LaCr4Se8 in R-3m, no spin by OFR2 → volume per atom 21.9 Å3/atom